{"compound": "RbBi2F7", "space_group": "Pmmn, no. 59", "system": "window: 50 100", "method": "DFT (r2SCAN)", "ν of the strongest IR band within 50–100 cm⁻¹ [cm⁻¹]": 76, "IR intensity of the strongest mode between 50 and 100 cm⁻¹ [km/mol per formula unit]": 23, "total IR intensity per unit volume between 50 and 100 cm⁻¹ [km/mol per Å³]": 0.23, "fraction of the full-spectrum IR intensity in the strongest line between 50 and 100 cm⁻¹ [%]": 1, "highest Γ-point phonon frequency without LO–TO splitting [cm⁻¹]": 439}